[PET-OMat-S (machine-learned potential)] hafnium zirconium cadmium carbide (HfZrCdC) (Amm2, No. 38), SL with (m, n) = (1, 1): Voigt–Reuss–Hill shear modulus = 70.90 GPa, VRH Young's modulus = 175.7 GPa, maximum phonon frequency at Γ (simulation cell) = 581.1 1/cm, Poisson's ratio (Hill) = 0.239, longitudinal sound velocity v_l (polycrystalline) = 4.701 km s⁻¹, polycrystalline transverse sound velocity = 2.752 km s⁻¹
[r2SCAN+D3(BJ)] Mo2 S5 Se3 Ti2 (Cm, No. 8): formation energy per atom = -1.06 eV atom⁻¹
[r²SCAN] Mn2Cu5Ni5 (Pmc21), 2 + 2 superlattice: calculated E_g = 0.00 eV
[MACE-MPA-0 (machine-learned potential)] potassium rubidium titanium chloride (KRbTiCl5) (Pmmm, No. 47), SL with (m, n) = (1, 1): formation energy per atom = -1.92 eV atom⁻¹